{"compound": "CuHgTeI", "space_group": "Pmma", "method": "HSE06+D3", "net moment [μB/atom]": 0.00}
{"compound": "Ni5Si3", "space_group": "Pbam", "method": "r²SCAN", "net moment [μB/atom]": 0.00}